First-principles data

crystal; space group; case; functional; remark; result; experimental value
V₄Mo₅; I4/mmm; (110) face, film thickness 6.5 Å; DFT (PBEsol); -; vacuum work function 4.79 eV; -
ScGeSbTe₄; Cm; -; DFT (PBEsol); -; calculated energy gap between occupied and unoccupied states 0.143 eV; -
rhombohedral bismuth(III) selenide; -; -; HISS; -; "calculated maximum bandgap in the neighbourhood of the Fermi energy 1.020 eV; calculated energy gap between occupied and unoccupied states 1.020 eV"; band gap = 0.27 eV (tetradymite, 298 K)
Cs₂HOCl; -; thin film exposing the (010) face, film thickness ~9 Å, plane indexed on the ordered lattice, Tl replacing the outermost Cs atoms; DFT (PBEsol); -; ionization energy 4.52 eV; -
Fe₇CoB₄; Amm2; Co_B⁰, 36-atom simulation cell, with respect to the elemental phases; hybrid DFT (HSE06); doubtful: it includes the strain energy of another functional's geometry; defect formation enthalpy ΔHf 1.64 eV; -
Ga₆As₅Sb; P3m1; Ge_Sb, 1 in every 4 substituted; hybrid DFT (HSE06); -; "calculated maximum bandgap in the neighbourhood of the Fermi energy 0.281 eV; calculated energy gap between occupied and unoccupied states 0.000 eV"; -
Pt₆Zn₈Al; R-3; Hᵢ⁰, supercell of 30 atoms; DFT (PBEsol); -; D(E) averaged from about 0.4 eV below to about 0.4 eV above EF 0.368 states/eV per atom; -
Al₄P₂BiAs; I-4; -; WC; -; "hole effective mass mh* harmonically averaged over directions 0.231 m0; Al₂PBi–Al₂PAs mixing energy (I-42d endmembers as reference) 23.00 meV/atom"; -
Cs₂AgCuO₄; Amm2; (010) face, film thickness 13.0 Å; DFT (LDA); -; E_vac − E_CBM 3.16 eV; -
YSeF; P4/nmm; -; SevenNet-0 (machine-learned potential); -; lowest optical phonon frequency at Γ (imaginary shown as negative) 85.01 cm^-1; -
Cd₈SSe₂Te₅; Pmm2; Se_Te⁰ (site 1 of 3), 32-atom simulation cell, with respect to the elemental phases; MACE-MPA-0 (machine-learned potential); -; defect formation enthalpy ΔHf -0.31 eV; -
AuCuIn; I4/mmm; -; hybrid DFT (HSE06); -; D(E) averaged from about 0.2 eV below to about 0.2 eV above EF 0.271 states/eV per atom; -
Ba₂TiNbO₆; Fm-3m; V_Ba⁰, 40-atom simulation cell, with respect to the elemental phases; hybrid DFT (HSE06); doubtful: it includes the strain energy of another functional's geometry; defect formation enthalpy ΔHf 3.29 eV; -
molybdenum (Mo); Pm-3n; (001) face, film thickness 3.1 Å; DFT (PBEsol); -; vacuum work function 4.33 eV; Mo (bcc, Im-3m): work function = 4.53 eV (single crystal, (001) face)
Pt₄Au; I4/m; -; PET-OMAD-S (machine-learned potential); -; ΔHf 0.05 eV/atom; -
FeCo3Pd2; P3m1; (11-20) surface, 3.9 Å film; DFT (LDA); -; vacuum work function 4.72 eV; -